Calculated properties

At the MACE-MPA-0 (machine-learned potential) level, CoCuAl2 (P4/mmm, no. 123) (remark: without LO-TO splitting) shows a highest phonon wavenumber at q = 0 (without LO–TO splitting) of 346 cm⁻¹.
At the GGA-PBE level, a sheet of PbO (-1.5% uniaxial strain in its plane, at right angles to a shortest lattice vector) shows a strain energy of -0.039 meV/atom and a σ2D (uniaxial, tensile positive) of 0.014 N/m.